With ωB97M-V//ωB97X-D3(BJ), we obtain for the gas-phase dissociation BMeCl⁺ → BCl + CH3⁺ (remark: not checked against measurements) an energy change on dissociation at 0 K of 5.91 eV.
Calculations on the gas-phase dissociation Ir(MeCp)2⁺ → Ir(MeCp)⁺ + MeCp with ωB97M-V//ωB97X-D3(BJ) (remark: not checked against measurements) yield an energy change on dissociation at 0 K of 6.98 eV.
With ωB97M-V//ωB97X-D3(BJ), we obtain for gas-phase cleavage of the parent ion SiCl3⁺ into the fragment ion SiCl2⁺ and atomic Cl (remark: not checked against measurements) an energy change on dissociation at 0 K of 4.58 eV.
With ωB97M-V//ωB97X-D3(BJ), we obtain for removal of one neutral fluorine atom from gaseous SeF6⁻ to leave SeF5⁻ (remark: not checked against measurements; unsure, as CCSD(T) disagrees) an energy change on dissociation at 0 K of 1.78 eV.
With ωB97M-V//ωB97X-D3(BJ), we obtain for the gas-phase dissociation InH2(NMe3)⁺ → InH2 + NMe3⁺ (remark: not checked against measurements) an energy change on dissociation at 0 K of 3.09 eV.
With ωB97M-V//ωB97X-D3(BJ), we obtain for the gas-phase unimolecular decomposition of the NbI3 cation to NbI2 + I⁺ (remark: not checked against measurements; includes a large, rough spin-orbit shift) an energy change on dissociation at 0 K of 5.49 eV.
With ωB97M-V//ωB97X-D3(BJ), we obtain for the gas-phase dissociation InH2(SMe)⁻ → InH(SMe)⁻ + H (remark: not checked against measurements) an energy change on dissociation at 0 K of 1.81 eV.
With ωB97M-V//ωB97X-D3(BJ), we obtain for Si(NH3)⁺ → Si⁺ + NH3 (gas phase) (remark: not checked against measurements) an energy change on dissociation at 0 K of 2.53 eV.
With ωB97M-V//ωB97X-D3(BJ), we obtain for the gas-phase dissociation EtSH⁻ (in loosely held pieces) → CH3CH2S⁻ + H (parent molecule: ethanethiol) (remark: not checked against measurements; the ion is at best metastable) an energy change on dissociation at 0 K of 1.11 eV.
With ωB97M-V//ωB97X-D3(BJ), we obtain for the gas-phase dissociation SiMe3(NiPr2)⁺ → SiMe3 + NiPr2⁺ (rearranged) (remark: not checked against measurements) an energy change on dissociation at 0 K of 1.87 eV.
Calculations on the gas-phase unimolecular decomposition of the CHCl2Br cation to CHCl2 + Br⁺ with ωB97M-V//ωB97X-D3(BJ) (remark: not checked against measurements) yield an energy change on dissociation at 0 K of 3.63 eV.
With ωB97M-V//ωB97X-D3(BJ), we obtain for removal of one neutral bromine atom from gaseous SiHBr2I⁻ to leave SiHBrI⁻ (remark: not checked against measurements) an energy change on dissociation at 0 K of 2.19 eV.
With ωB97M-V//ωB97X-D3(BJ), we obtain for the gas-phase dissociation MoO2Cl(NMe2)⁺ → MoO2(NMe2) + Cl⁺ (remark: not checked against measurements) an energy change on dissociation at 0 K of 8.16 eV.
Calculations on the gas-phase dissociation BHMe2⁺ → BHMe + CH3⁺ with ωB97M-V//ωB97X-D3(BJ) (remark: not checked against measurements) yield an energy change on dissociation at 0 K of 4.09 eV.
With ωB97M-V//ωB97X-D3(BJ), we obtain for the gas-phase dissociation GeI⁺ → Ge + I⁺ (remark: not checked against measurements; an atom's spin-orbit lowering may be too small) an energy change on dissociation at 0 K of 5.90 eV.
Calculations on the gas-phase dissociation GeMeCl2⁺ → GeCl2 + CH3⁺ with ωB97M-V//ωB97X-D3(BJ) (remark: not checked against measurements) yield an energy change on dissociation at 0 K of 3.30 eV.
With ωB97M-V//ωB97X-D3(BJ), we obtain for the gas-phase dissociation Si(vinyl)Cl⁻ → SiCl⁻ + C2H3 (remark: not checked against measurements) an energy change on dissociation at 0 K of 3.56 eV.
With ωB97M-V//ωB97X-D3(BJ), we obtain for removal of one neutral chlorine atom from gaseous RuCl(CO)3⁻ to leave Ru(CO)3⁻ (remark: not checked against measurements; unsure, as CCSD(T) disagrees) an energy change on dissociation at 0 K of 4.64 eV.
With ωB97M-V//ωB97X-D3(BJ), we obtain for the gas-phase unimolecular decomposition of the MoCl(CO)4 cation to Mo(CO)4 + Cl⁺ (remark: not checked against measurements; a ground state's spin is unsure) an energy change on dissociation at 0 K of 8.31 eV.
Calculations on the gas-phase dissociation SiHI2⁻ → SiI2 + H⁻ with ωB97M-V//ωB97X-D3(BJ) (remark: not checked against measurements) yield an energy change on dissociation at 0 K of 4.12 eV.
With ωB97M-V//ωB97X-D3(BJ), we obtain for the gas-phase dissociation As2⁻ → As⁻ + As (parent molecule: diarsenic) (remark: not checked against measurements) an energy change on dissociation at 0 K of 3.70 eV.
With ωB97M-V//ωB97X-D3(BJ), we obtain for the gas-phase dissociation Mg(NEtMe)(OH)⁻ → Mg(OH)⁻ + NEtMe (remark: not checked against measurements) an energy change on dissociation at 0 K of 1.98 eV.
With ωB97M-V//ωB97X-D3(BJ), we obtain for the gas-phase unimolecular decomposition of the MoHCl3 cation to MoHCl2 + Cl⁺ (remark: not checked against measurements) an energy change on dissociation at 0 K of 7.78 eV.
Calculations on GeHFCl2⁻(g) → GeHFCl(g) + Cl⁻(g) with ωB97M-V//ωB97X-D3(BJ) (remark: not checked against measurements) yield an energy change on dissociation at 0 K of 1.74 eV.
Calculations on the reaction AuBr3⁺(g, rearranged) → AuBr2(g) + Br⁺(g) with ωB97M-V//ωB97X-D3(BJ) (remark: not checked against measurements; includes a large, rough spin-orbit shift) yield an energy change on dissociation at 0 K of 3.60 eV.
Calculations on the gas-phase dissociation BMe2(OEt)⁺ → BMe(OEt)⁺ + CH3 with ωB97M-V//ωB97X-D3(BJ) (remark: not checked against measurements) yield an energy change on dissociation at 0 K of 0.40 eV.
Calculations on gas-phase cleavage of the parent ion ScOBr⁺ into the fragment ion ScBr⁺ and atomic O with ωB97M-V//ωB97X-D3(BJ) (remark: not checked against measurements; unsure, as CCSD(T) disagrees) yield an energy change on dissociation at 0 K of 3.92 eV.
Calculations on the RuHCl2⁺ + H dissociation channel of the isolated, rearranged RuH2Cl2⁺ ion with ωB97M-V//ωB97X-D3(BJ) (remark: not checked against measurements) yield an energy change on dissociation at 0 K of 3.14 eV.
Calculations on the gas-phase dissociation RhCp(CO)(NMe3)⁺ → RhCp(CO) + NMe3⁺ with ωB97M-V//ωB97X-D3(BJ) (remark: not checked against measurements; a ground state's spin is unsure) yield an energy change on dissociation at 0 K of 3.13 eV.
Calculations on GeHFCl2⁻(g) → GeFCl2(g) + H⁻(g) with ωB97M-V//ωB97X-D3(BJ) (remark: not checked against measurements) yield an energy change on dissociation at 0 K of 3.91 eV.
Calculations on the gas-phase dissociation AlMe2(OPh)⁻ → AlMe2⁻ + OPh with ωB97M-V//ωB97X-D3(BJ) (remark: not checked against measurements) yield an energy change on dissociation at 0 K of 3.63 eV.
With ωB97M-V//ωB97X-D3(BJ), we obtain for the gas-phase dissociation SiF3(OtBu)⁺ → SiF2(OtBu) + F⁺ (remark: not checked against measurements) an energy change on dissociation at 0 K of 14.38 eV.